DFT (r2SCAN) predicts that Ag at the symmetric [1-100] tilt grain boundary with (11-24) boundary plane in hcp Ru (most stable site, one solute atom per 0.65 nm²) has a shortest Ag-Ru distance from the solute of 2.78 Å, a Bader charge of the Ag solute of -0.10 e and a Voronoi volume of the Ag solute of 16.3 Å³.